Simulation summary

Formula & Space group & Case & Method & Shortest V–Sb separation, defect charge 0 [Å] & V off-site displacement, q = 0 [Å] & Shortest V–Sb separation, defect charge -1 [Å] & V off-site displacement, q = -1 [Å] \\
\hline
GaAlSb2 & P-4m2 & vanadium (V, which isn't a vacancy) on Ga's site, an ordered alloy & DD-RSH-CAM & 2.69 & 0.05 & 2.73 & 0.20 \\